First-principles data

| crystal | case | functional | remark | Arrhenius activation energy of molecular desorption (250 °C) [eV] | log10 of the rate constant of molecular desorption in s⁻¹ (150 °C) | log10 of the rate constant of molecular desorption in s⁻¹ (250 °C) | log10 of the rate constant of molecular desorption in s⁻¹ (350 °C) |
|---|---|---|---|---|---|---|---|
| a-HfO2 (6.7 OH/nm²) | diethylzinc adsorbed on a full inhibitor layer of butanethiol (bound by BuSH + OH* → C4H9S* + H2O; 3.3 per nm²), less one molecule per cell,, 1.19 nm² cell | transition-state theory on optB88-vdW//r2SCAN+rVV10 | not checked against measurements; one patch of a glass that a learned potential made; with estimated vibrations | 0.68 | 8.9 | 10.5 | 11.5 |